Simulation summary

Within DFT-r2SCAN, a (100) slab of PdCu₅ (Cmmm) (d_slab = 5.5 Å) is found to have a surface energy γ of 1.75 J/m2.
Within SG4, neutral zirconium on the copper site (Zr_Cu) in Zr₂CuAs₄ (P4̄m2) (28-atom supercell) is found to have a mean density of states in a window of roughly ±0.4 eV centred on EF of 0.333 states/eV per atom.
A (100) slab of TaFeSi (Pnma) (d_slab = 9.2 Å) was studied in PBEsol+DMFT (remark: doubtful: the result may owe much to the strain of another method's geometry), where its maximum dynamically screened moment of a d shell in the paramagnetic state equals 1.048 Bohr magnetons, its largest unscreened (instantaneous) d-shell local moment equals 1.991 Bohr magnetons and its effective mass enhancement equals 1.642.
Barium on the calcium site (Ba_Ca) in CaIrFeGe₂ (I4̄m2) (site fraction 1/5) was studied in DFT-r2SCAN, where its substitutional energy equals 0.94 eV.
Within r2SCAN+SOC, Nb substituting for W in HfWTi2O8 (P-4m2) (1 in 4) (remark: doubtful) is found to have a substitutional energy of -3.04 eV.
Within DFT-HSE06, the (10-10) surface of Cd5ZnS2Se4 (P31m) (6.3 Å film) is found to have an electron affinity χ of 3.63 eV.
MgZr₆Bi₂ (P31m) was studied in DFT-r2SCAN, where its a-axis lattice constant equals 7.824 Å and its lattice parameter c equals 3.994 Å.
The (100) surface of MgAg2GeS4 (I-4) (5.6 Å film) was studied in PET-OMat-S (machine-learned potential), where its surface energy γ equals 0.34 J/m2.
Within DFT-r2SCAN, a (010) slab of Pd₈GaTe₂ (P1̄) (d_slab = 12.0 Å) is found to have a work function φ of 4.60 eV.
Within AM05, platinum on the gold site (Pt_Au) in YAuBi₂ (C2/m) (site fraction 1/8) is found to have a mean density of states in a window of roughly ±0.4 eV centred on EF of 0.462 states/eV per atom.
Silicon on the germanium site (Si_Ge) (4-fold site) in Ca₂CuZn₄Ge₃ (C222) (site fraction 1/9) was studied in DFT (LDA), where its mean density of states in a window of roughly ±0.4 eV centred on EF equals 0.258 states/eV per atom.
Within DFT (LDA), MnB₂TiO₆ (R3̄) (remark: doubtful: it includes the strain energy of another functional's geometry) is found to have a formation energy of -2.66 eV per atom.
Within DFT-PBEsol, neutral nickel on the cobalt site (Ni_Co) in NiCo₂Te₄ (I4₁/amd) (28-atom supercell) is found to have a mean density of states in a window of roughly ±0.4 eV centred on EF of 0.425 states/eV per atom.
Within rMS-RPBEl, a (110) film of HfTiNbSn (about 12 Å thick, with Pb for the outermost Sn) is found to have a mean density of states in a window of roughly ±0.2 eV centred on EF of 0.967 states/eV per atom.
The (100) surface of SrGaAlSe4 (P4/nbm) (7.7 Å film) was studied in DFT-HSE06, where its electron affinity χ equals 3.32 eV.
Within DFT-HSE06, a (010) slab of SrCuBiSe₃ (P2₁/m) (d_slab = 4.1 Å) is found to have a computed energy band gap of 2.19 eV.